Calculated properties

Crystal  Symmetry  Functional  Result
NaTiO(PO4)  Cc, monoclinic  r²SCAN+rVV10  calculated Kane energy of the transition across the least direct gap 0.01 eV
Ba2PCl  R-3m  r²SCAN  calculated Kane energy of the transition across the least direct gap 0.43 eV
CaMgGe (calcium magnesium germanide)  P4/nmm, tetragonal  r²SCAN  calculated Kane energy of the transition across the least direct gap 0.00 eV
Na2PtI6  P312  r²SCAN+rVV10  calculated Kane energy of the transition across the least direct gap 0.01 eV; calculated height of the onset of absorption above the band gap 0.19 eV